Computed values

interstitially incorporated K in amorphous Cu50Ta50, inserted into the largest voids, then relaxed, average over sites / RPBE on r2SCAN geometries (remark: the same calculation in r2SCAN missed its lab check; a learned potential made the glass; single hops understate the barrier to diffusion) / barrier of the easiest single hop: 1.32 eV
Cu (Fm-3m), free-standing 1.14 nm thick (110) film, thickness: 9 atomic layers, adsorbate: O (ordered, top side only), coverage: 5.5 atoms/nm² / RPBE on rescaled r2SCAN geometries (remark: this method missed its lab check on elements' work functions) / work function (mean of the top and bottom faces): 4.79 eV
Si2H6(a) → SiH3SiH2(a) + H(a) on the Ru(0001) surface with a preadsorbed fluorine density of 11.8 atoms/nm², in-plane cell area 1.02 nm² / harmonic transition-state theory on optB88-vdW//rev-vdW-DF2 (remark: the same calculation in rev-vdW-DF2 missed its lab check on clean surfaces' barriers; the barrier may be too high, as the path starts above the reactants' lowest state; any barrier to entering the layer is left out; an earlier saddle may be higher) / log10 of the reaction probability per collision from the gas (300 °C, if the layer doesn't block it): 0.0
amorphous form of In2O3, In atom (bonded to 6 O; 3.50 Å from the defect) at an O vacancy (charge 0; the missing O was bonded to 3 In; nearest metals In at 1.8 Å, In at 2.0 Å, In at 2.6 Å, In at 3.5 Å and In at 3.8 Å) / LAK on r2SCAN geometries (remark: such values missed their lab check, which had only other elements; a learned potential made the glass; the structure isn't a minimum in HSE06) / quadrupole coupling C_Q of ¹¹⁵In: -189 MHz